r²SCAN+rVV10 run on hexagonal BaAg₅(0001)/cubic BAs(111)B finished: interface dipole (ID) = -1.67 eV
r²SCAN+rVV10 run on Ba₅Bi₃ in P6₃/mcm finished: electron effective mass in the ab plane = 0.87 mₑ, effective mass of electrons along the crystallographic c axis = 0.37 mₑ
r²SCAN+rVV10 shifted to the HSE06 gap run on CuICl in P1̄ finished: direct absorption coefficient at 589 nm = 32 per μm
r²SCAN with hybrid band edges run on amorphous Ti0.7Hf0.3O2 on Si (remark: a learned potential made the glass; this method failed its lab check) finished: electron barrier height = 0.347 eV